Q: What does rev-vdW-DF2 give for BH$_2$I/Mo(321) (remark: this method missed its lab check on binding energies)?
A: The harmonic free energy of adsorption at 10 Pa (200 °C) is -2.09 eV, the harmonic free energy of adsorption at 10 Pa (300 °C) is -1.83 eV and the harmonic free energy of adsorption at 10 Pa (400 °C) is -1.57 eV.

Q: What does rev-vdW-DF2 give for dmbd adsorbed on Ru(0001) (dmbd: 2,3-dimethylbutadiene) (remark: this method missed its lab check on binding energies)?
A: The harmonic free energy of adsorption at 10 Pa (200 °C) is -1.22 eV, the harmonic free energy of adsorption at 10 Pa (300 °C) is -0.92 eV and the harmonic free energy of adsorption at 10 Pa (400 °C) is -0.63 eV.

Task: estimate the rev-vdW-DF2 result for SiHI$_3$ adspecies on the Si termination of tetragonal MoSi$_2$(112) (remark: this method missed its lab check on binding energies; a pose with a barely broken bond is lower; some starts fell apart, so it may be short-lived).
Answer: harmonic free energy of adsorption at 10 Pa (200 °C) 0.58 eV, harmonic free energy of adsorption at 10 Pa (300 °C) 0.84 eV and harmonic free energy of adsorption at 10 Pa (400 °C) 1.11 eV